{"formula": "bismuth manganese aluminum oxide (BiMnAlO5)", "sg": "Pbam", "xc": "Boltzmann equation in r²SCAN+U", "wave-like tunneling fraction of the lattice thermal conductivity at 300 K from the Boltzmann transport equation with r2SCAN+U [%]": 14.72, "mode-averaged phonon linewidth normalized by frequency at 300 K in r2SCAN with a Hubbard U correction [%]": 2.1}
{"formula": "LiMg3Ga3 intermetallic", "sg": "C2/m", "xc": "r2SCAN", "shear modulus G [GPa]": 28, "Young's modulus E [GPa]": 71}
{"formula": "NdBiO2Cl2", "sg": "P4mm", "xc": "Boltzmann equation in r²SCAN", "coherence fraction κC/(κP + κC) at 300 K from r2SCAN BTE calculations [%]": 4.07, "r2SCAN Boltzmann-transport lattice thermal conductivity anisotropy (highest/lowest direction) at 300 K": 3.86, "minimum over directions of the lattice thermal conductivity κl at 300 K from r2SCAN Boltzmann transport [W/(m K)]": 1.17, "mean relative phonon linewidth at 300 K (r2SCAN) [%]": 2.3, "average κL at 300 K (BTE, r2SCAN) [W/(m K)]": 3.41}
{"formula": "Li3BN2", "sg": "P42/mnm", "xc": "HSE06", "calculated band gap [eV]": 4.7}